Simulation summary

| Crystal | Space group | Functional | Remark | Result | experiment |
|---|---|---|---|---|---|
| VTaSe5 | I4mm, tetragonal | PET-OMAD-S (machine-learned potential) | - | lowest optical phonon at the zone centre (negative if imaginary) -27.05 cm⁻¹ | - |
| trigonal Se | P3_121, trigonal | PBE | doubtful | longitudinal speed of sound in a polycrystal 2.117 km/s; transverse speed of sound in a polycrystal 1.263 km/s; elastic Debye temperature 135.6 K | longitudinal speed of sound = 3350 m/s (293 K), Debye temperature = 151.9 K (hexagonal, from elastic constants, from measured room-temperature elastic constants); Se (amorphous): transverse speed of sound = 0.96 km/s (290 K) |
| TaBiSr2O6 | Pmm2, orthorhombic | PBE | - | electron effective mass 2.65 electron masses | - |
| In4Sb3As | P3m1 | PBE | - | density 5.371 g/cm³; mean distance to the nearest neighbour 2.798 Å; lattice constant a 4.605 Å; lattice constant c 15.14 Å; mean distance from the In site to its 4 nearest neighbours 2.828 Å | - |